{"formula": "Al₃O₃N in non-crystalline form", "case": "reaction Al-N + H2 → Al-H + H-N of one molecule with one Al-N bond, at one 2.04 Å bond picked for a low transition state, with the attacked Al bonded to 1 O and 3 N, and the leaving N to 4 Al at angles of 107°, 110° and 112° to the bond, at the transition state", "xc": "r2SCAN+rVV10", "remark": "a learned potential made the glass; other bonds change too", "Bader charge of the attacked Al [e]": 2.43, "Bader charge of the leaving N [e]": -2.28, "Bader charge of the molecule's attacking H [e]": -0.12, "Bader charge of the transferred H [e]": 0.00}